DFT results

| Formula | System | Theory | Remark | Free energy rise between the two structures that determine the ωB97M-V barrier (25 °C) [kJ/mol] |
|---|---|---|---|---|
| the aqueous cleavage of the Si-Ge bond of SiF3-Ge(SiH3)3 (a cluster model of SiGe) by water | 3 further explicit waters, in pure water, associative path | B3LYP-D4/C-PCM | this method missed its lab check; ωB97M-V's barriers for Ge and SiGe are far above those from measured etch rates | 74.4 |
| H3PO4-aided aqueous reaction of water with the SiCN model cluster SiF3-NHSi(CH3)3 that breaks the Si–N bond | 3 extra explicit H2O, [etchant] = 1 M, associative pathway | B3LYP-D4/C-PCM | this method missed its lab check; ωB97M-V's Si-N barriers are far below those from measured etch rates | 56.0 |
| the aqueous cleavage of the Si-H bond of Si-H on the dimer of a nine-atom cage cut from Si(100) and capped with H (a cluster model of silicon) by F⁻ with NH4⁺ | 3 further explicit waters, etchant at 1 mol/L, its parts already together, associative path | B3LYP-D4/C-PCM | this method missed its lab check | 140.4 |
| Si-O bond breaking by HF2⁻(aq) in SiO2 modeled as a Si(OSiH3)F2-OSiH3 cluster | 4 extra explicit H2O, [etchant] = 1 M, associative pathway | B3LYP-D4/C-PCM | this method missed its lab check; rough, as its top isn't a saddle | 33.4 |
| the aqueous cleavage of the Si-O bond of SiF3-OGa(OH)2(H2O) (a cluster model of a silicate of Ga) by water | 3 further explicit waters, in pure water, associative path | B3LYP-D4/C-PCM | this method missed its lab check; the metal has fewer neighbors than in many solids, so may react far more easily than its film; the metal may hold too few waters; forms with a further bridge, which can be much lower, were left out | 44.6 |
| the aqueous cleavage of the Si-O bond of Si(OH)3-OC2H5 (a cluster model of deposited SiO2) by water | 3 further explicit waters, in pure water, associative path | B3LYP-D4/C-PCM | this method missed its lab check | 97.4 |
| H3O⁺-mediated Si–O bond hydrolysis in Si(OH)2F–OSi(OH)3 (SiO2 cluster model) in aqueous solution | no further explicit waters, etchant at 1 mol/L, associative path | B3LYP-D4/C-PCM | this method missed its lab check; with so few waters the barrier may be far off | 117.3 |
| aqueous reaction of HCl with Si(NH2)3–N(SiH3)2 (a molecular model of silicon nitride) to cleave the Si–N linkage | direct mechanism with no adduct intermediate, 3 additional explicit waters, preformed etchant complex at 1 mol/L | B3LYP-D4/C-PCM | this method missed its lab check; another of the molecules may react from a side branch more easily; ωB97M-V's Si-N barriers are far below those from measured etch rates | 106.1 |
| the aqueous cleavage of the Ga-O bond of Ga(OH)2(H2O)-OZn(OH)(H2O)2 (a cluster model of an oxide of In, Ga, Zn or Sn, such as IGZO or ITO) by HF | 3 further explicit waters, etchant at 1 mol/L, a path on which the metal first binds the new group | B3LYP-D4/C-PCM | this method missed its lab check; the metal has fewer neighbors than in many solids, so may react far more easily than its film; the metal may hold too few waters; ωB97M-V's barriers on metals are below measured ones; forms with a further bridge, which can be much lower, were left out | 42.1 |
| the aqueous cleavage of the Si-Ge bond of SiF3-Ge(GeH3)3 (a cluster model of SiGe) by water | 3 further explicit waters, in pure water, associative path | B3LYP-D4/C-PCM | this method missed its lab check; ωB97M-V's barriers for Ge and SiGe are far above those from measured etch rates | 95.1 |
| Si-N bond breaking by 2 HF (aqueous, Si3N4 cluster model Si(NHSiH3)2(NH2)-NH2) | with 3 extra water molecules treated explicitly, 1 mol L⁻¹ preassembled etchant, via an associative pathway | B3LYP-D4/C-PCM | this method missed its lab check; ωB97M-V's Si-N barriers are far below those from measured etch rates | 32.8 |
| aqueous oxidation of the Si-Si bond of SiH-Si at a corner of a ten-atom cage cut from silicon and capped with H, as on a (111) face (a cluster model of silicon) by H2SO5 | 3 extra waters included explicitly, relative to the preassociated etchant at 1 M, single-step oxidation path | B3LYP-D4/C-PCM | this method missed its lab check | 131.5 |